Computed values

| Compound | Space group | Theory | Result |
|---|---|---|---|
| GeSiW | P3_212 | DFT (PBEsol) | elastic constant C44 122.6 GPa; ν (Hill average) 0.244; longitudinal wave speed c_L in a polycrystal 5.869 km s⁻¹; shear sound speed (polycrystalline) 3.415 km s⁻¹; θ_D from the mean sound velocity 466.9 K |
| SiSn3 | P-4m2 | PET-OMAD-S (machine-learned potential) | elastic constant C44 24.96 GPa; ν (Hill average) 0.312; Vickers hardness (empirical model) 3.065 GPa; longitudinal wave speed c_L in a polycrystal 3.777 km s⁻¹; shear sound speed (polycrystalline) 1.975 km s⁻¹; θ_D from the mean sound velocity 210.2 K |
| Ga2InSb3 | P3m1 | PET-OMAD-S (machine-learned potential) | elastic constant C44 19.58 GPa; ν (Hill average) 0.281; Vickers hardness (empirical model) 3.455 GPa; longitudinal wave speed c_L in a polycrystal 3.656 km s⁻¹; shear sound speed (polycrystalline) 2.018 km s⁻¹; θ_D from the mean sound velocity 214.2 K |
| Ag3NbSe4 | P-43m | DFT (PBE) | elastic constant C44 7.65 GPa |